Crystal & Symmetry & Case & Functional & Remark & Result \\
\hline
amorphous In-Zn oxide (In:Zn = 1:1) & - & O atom (bonded to 3 In and 1 Zn at 1.99 to 2.29 Å), defect-free, quenched sample 5 & r²SCAN with semicore states & such values missed their lab check; a learned potential made the glass & quadrupole coupling C_Q of ¹⁷O 2.85 MHz \\
interstitial H near the interface of amorphous Al2O3 on SnO(001) & - & 0.0 Å into SnO off interface 1, relaxed to 1 O bond(s) at charge +1 and to 1 Sn bond(s) at charge -1 & r²SCAN+rVV10 & one site in one model; includes a wider rearrangement of the stack; the H stays a proton, with its electrons on the stack's own atoms; the same calculation in HSE06 missed its lab check & effective correlation energy U (charge 0) -0.50 eV \\
rutile tin(IV) oxide & P4$_{2}$/mnm, tetragonal & Cr$_{Sn}$, charge +2, spin 1, about C2v symmetry, nucleus: Sn with 6 O at 2.05 to 2.16 Å, 3.73 Å from the atom with the most spin, mean of 4 alike & HSE06 & - & net spin on the atom (in its Voronoi cell) 0.002 electrons; net s spin on the atom (in its PAW sphere) 0.001 electrons; net p spin on the atom (in its PAW sphere) 0.001 electrons \\
non-crystalline HfO$_{2}$ confined between the (001) faces of two Ti$_{3}$AlC electrodes & - & Hf atom (bonded to 7 O at 2.02 to 2.55 Å and 1 Cl at 2.63 Å; bonded to the added Cl; 3.1 Å into the amorphous HfO2 from the electrode's outer plane) at Cl on O's site (1.9 Å into the amorphous HfO2 from the electrode's outer plane) in a stack & r²SCAN ΔSCF & atoms' shifts narrowly missed their lab check; one small model of the interface; the stack's own moments are left out; a final state screened by an electron from the metal, up to 1 eV under the poorly screened one; the oxide's binding energies are probably too high & difference of the Hf 4f binding energy from that of gaseous HfF4 (the solid's counted from the Fermi level, and the gas's from the vacuum level) -7.97 eV \\